DFT results

Compound	Symmetry	System	Method	Result
HfAsP	P4/nmm, No. 129	-	HSE06 hybrid DFT	N(E) within ~0.2 eV of E_F 0.274 states/eV per atom
W₃Si₅C₈	Pm, No. 6	substitutional N on the C site (NC) (site 6 of 8), 1 in every 16 substituted	PET-OMat-S (machine-learned potential)	ΔE_sub -1.0 eV